t-HfO₂ (P42/nmc), εxx = εyy = -2% referred to the polar phase's (001) plane, this phase's own lowest-energy orientation; PBEsol (remark: not checked against measurements); average ion-clamped dielectric constant ε∞: 5.19
Y,Nb-codoped polar orthorhombic Hf₀.₅Zr₀.₅O₂ (Pca2₁) with 12.5% Y and 12.5% Nb on the cation sites, fully relaxed, single Hf₁₂Zr₁₂Y₄Nb₄O₆₄ SQS; r2SCAN+rVV10 (remark: not checked against measurements); average ion-clamped dielectric constant ε∞: 5.00
polar orthorhombic (Pca21) ZrO2 with Sc on 3.12% of the cation sites and Cl on 1.56% of the anion sites, stress-free, one quasi-random Zr31ScO63Cl cell; PBEsol (remark: not checked against measurements); average ion-clamped dielectric constant ε∞: 5.54
HfO₂ in the tetragonal P42/nmc structure with Nb replacing 12.5% of the cations and N replacing 6.25% of the anions, fully relaxed, single Hf₂₈Nb₄O₆₀N₄ SQS; r²SCAN (remark: not checked against measurements; the tetragonal cell is distorted, and is tetragonal only on average); average ion-clamped dielectric constant ε∞: 5.09
tetragonal (P42/nmc) ZrO₂ co-doped with 6.25 at.% Sc and 6.25 at.% Nb (cation basis), fully relaxed, single Zr₂₈Sc₂Nb₂O₆₄ SQS; r2SCAN+rVV10 (remark: not checked against measurements); average ion-clamped dielectric constant ε∞: 5.15
polar orthorhombic (Pca21) Hf0.5Zr0.5O2 with Tm on 18.8% of the cation sites and compensating vacancies on 4.69% of the O sites, stress-free, one quasi-random Hf13Zr13Tm6O61 cell; HSE06 (remark: not checked against measurements; the polar phase is strongly distorted); average ion-clamped dielectric constant ε∞: 4.35
polar orthorhombic (Pca21) HfO2 with Lu on 6.25% of the cation sites and Ta on 6.25% of the cation sites, stress-free, one quasi-random Hf28Lu2Ta2O64 cell; r²SCAN (remark: not checked against measurements); average ion-clamped dielectric constant ε∞: 4.74
tetragonal (P42/nmc) ZrO2 with Ba on 3.12% of the cation sites and Ta on 6.25% of the cation sites, stress-free, one quasi-random Zr29Ta2BaO64 cell; r2SCAN+rVV10 (remark: not checked against measurements); average ion-clamped dielectric constant ε∞: 5.09
polar orthorhombic Hf₀.₂₅Zr₀.₇₅O₂ (space group 29) with a cation-site Ce fraction of 3.12%, fully relaxed, single Zr₂₄Hf₇CeO₆₄ SQS; LDA (remark: not checked against measurements); average ion-clamped dielectric constant ε∞: 5.51
(La,Ce):HfO₂, tetragonal P42/nmc, 12.5% La plus 6.25% Ce cation-site substitution with compensating vacancies on 3.12% of O sites, fully relaxed, single Hf₂₆La₄Ce₂O₆₂ SQS; LDA (remark: not checked against measurements; the tetragonal cell is distorted, and is tetragonal only on average; the cell is held, and may deform if free); average ion-clamped dielectric constant ε∞: 5.33
europium-doped HfO₂, monoclinic P21/c polymorph, 6.25% cation-site substitution, 1.56% of O sites vacant as compensation, fully relaxed, single Hf₃₀Eu₂O₆₃ SQS; LDA (remark: not checked against measurements); average ion-clamped dielectric constant ε∞: 4.91
tetragonal (P42/nmc) Hf₀.₅Zr₀.₅O₂ co-doped with 12.5 at.% Gd and 12.5 at.% Ta (cation basis), fully relaxed, single Hf₁₂Zr₁₂Gd₄Ta₄O₆₄ SQS; r²SCAN (remark: not checked against measurements; the tetragonal cell is distorted, and is tetragonal only on average); average ion-clamped dielectric constant ε∞: 4.88
tetragonal (P42/nmc) HfO₂ co-doped with 9.38 at.% La and 9.38 at.% P (cation basis), fully relaxed, single Hf₂₆La₃P₃O₆₄ SQS; LDA (remark: not checked against measurements; the tetragonal cell is distorted, and is tetragonal only on average); average ion-clamped dielectric constant ε∞: 4.92
Pca2_1 HfO₂:(Gd,Ti) with 6.25% Gd and 3.12% Ti on the cation sublattice and 1.56% charge-compensating V_O on the O sublattice, fully relaxed, single Hf₂₉Gd₂TiO₆₃ SQS; r2SCAN+rVV10 (remark: not checked against measurements); average ion-clamped dielectric constant ε∞: 4.73
t-ZrO₂ (P42/nmc), εxx = εyy = -1% referred to the polar phase's (101) plane, this phase's own lowest-energy orientation; PBEsol (remark: not checked against measurements); average ion-clamped dielectric constant ε∞: 5.58
P21/c-phase HfO₂ with 12.5% of cation sites Gd, 6.25% of cation sites Ge and 3.12% of O sites vacant to compensate charge, fully relaxed, single Hf₂₆Gd₄Ge₂O₆₂ SQS; r²SCAN (remark: not checked against measurements; a more distorted form of the stress-free monoclinic phase is lower); average ion-clamped dielectric constant ε∞: 4.41
t-phase ZrO₂ (P42/nmc) with 12.5% Ga (cation-site basis) and 3.12% compensating O vacancies (O-site basis), εxx = εyy = +2% referred to the polar phase's (111) plane, this phase's own lowest-energy orientation, one SQS realization, Zr₂₈Ga₄O₆₂; LDA (remark: not checked against measurements; the tetragonal cell is distorted, and is tetragonal only on average); average ion-clamped dielectric constant ε∞: 5.32
t-phase Hf₀.₅Zr₀.₅O₂ (P42/nmc) with 6.25% Mg (cation-site basis) and 3.12% compensating O vacancies (O-site basis), εxx = εyy = 0% referred to the polar phase's (001) plane, this phase's own lowest-energy orientation, one SQS realization, Hf₁₅Zr₁₅Mg₂O₆₂; LDA (remark: not checked against measurements; the tetragonal cell is distorted, and is tetragonal only on average); average ion-clamped dielectric constant ε∞: 5.19
P21/c-phase ZrO₂ with 6.25% of cation sites La, 3.12% of cation sites Ce and 1.56% of O sites vacant to compensate charge, fully relaxed, single Zr₂₉La₂CeO₆₃ SQS; HSE06 (remark: not checked against measurements); average ion-clamped dielectric constant ε∞: 4.51
polar orthorhombic Hf₀.₅Zr₀.₅O₂ (space group 29) with a cation-site Si fraction of 6.25%, (111) film, equibiaxial strain -2%, one SQS realization, cell contents Hf₁₅Zr₁₅Si₂O₆₄; r²SCAN (remark: not checked against measurements); average ion-clamped dielectric constant ε∞: 4.77
tetragonal (P42/nmc) ZrO₂ co-doped with 3.12 at.% Ba and 6.25 at.% Nb (cation basis), fully relaxed, single Zr₂₉Nb₂BaO₆₄ SQS; HSE06 (remark: not checked against measurements; the tetragonal cell is distorted, and is tetragonal only on average; the cell is held, and may deform if free); average ion-clamped dielectric constant ε∞: 4.75
tetragonal P42/nmc ZrO₂ with Ce substituting 6.25% of the cations, εxx = εyy = 0% referred to the polar phase's (111) plane, this phase's own lowest-energy orientation, one SQS realization, Zr₃₀Ce₂O₆₄; r2SCAN+rVV10 (remark: not checked against measurements); average ion-clamped dielectric constant ε∞: 5.23
t-phase Hf₀.₅Zr₀.₅O₂ (P42/nmc) with 3.12% Be (cation-site basis) and 1.56% compensating O vacancies (O-site basis), εxx = εyy = -2% referred to the polar phase's (001) plane, this phase's own lowest-energy orientation, one SQS realization, Zr₁₆Hf₁₅BeO₆₃; PBEsol (remark: not checked against measurements); average ion-clamped dielectric constant ε∞: 5.30
tetragonal (P42/nmc) Hf₀.₅Zr₀.₅O₂ co-doped with 12.5 at.% Al and 6.25 at.% W (cation basis), fully relaxed, single Hf₁₃Zr₁₃Al₄W₂O₆₄ SQS; LDA (remark: not checked against measurements; the tetragonal cell is distorted, and is tetragonal only on average); average ion-clamped dielectric constant ε∞: 5.24